Computed values

ordered Ca<sub>0.25</sub>Sr<sub>0.75</sub>S in P4/mmm, -1.5% biaxial strain parallel to (100) by DD-RSH-CAM → calculated band gap 4.11 eV
β1-Cu<sub>3</sub>Al, +2% [001] uniaxial strain by r2SCAN → volume 12.1 Å³ per atom
MgB2SeS3 in Cm by r2SCAN → volume 18.2 Å³ per atom
BaSbBiO<sub>6</sub> in P312 by HSE06 → formation energy -1.62 eV per atom
BaCrNiAs2 in I-4m2, +2.4% biaxial strain in the (100) plane by LDA → density of states within about 0.2 eV of the Fermi level 0.596 states/eV per atom, spin polarisation near the Fermi level 67.01 %, largest spin moment on one atom 2.126 μB
LaScIn in P4/nmm by HSE06 → calculated band gap 0.00 eV
Ti<sub>3</sub>InZn<sub>2</sub> in P4/mmm by PBEsol → elastic constant C33 163.8 GPa, elastic constant C44 95.31 GPa, Drude plasma energy (mean over directions) 3.869 eV, Drude plasma energy (in the basal plane) 4.212 eV, Drude plasma energy (along c) 3.071 eV, resistivity times mean free path, ρλ (mean over directions) 10.80 10⁻¹⁶ Ω m²
BaMgO<sub>2</sub> in Pnma by PET-OMat-S (machine-learned potential) → elastic Debye temperature 362.4 K
CsMgSbBr<sub>6</sub> in P312, at p = 1.5 GPa by r²SCAN+D3(BJ) → calculated smallest direct gap 3.015 eV
ordered Cs<sub>0.75</sub>Rb<sub>0.25</sub>PbBr<sub>3</sub> in Pm by r2SCAN → mean distance from Cs to its 9 nearest neighbours 3.768 Å, mean distance from Rb to its 9 nearest neighbours 3.673 Å
Ti<sub>4</sub>CAs<sub>2</sub>N in P-3m1 by r²SCAN+SOC → volume 13.0 Å³ per atom
In4GaAl3P8 in I-4m2 by PET-MAD-S 1.6+D3(BJ) (machine-learned potential) → elastic constant C44 49.86 GPa, Poisson's ratio (Hill average) 0.283, Vickers hardness (empirical estimate) 5.674 GPa, longitudinal speed of sound in a polycrystal 5.620 km/s, transverse speed of sound in a polycrystal 3.090 km/s, elastic Debye temperature 362.6 K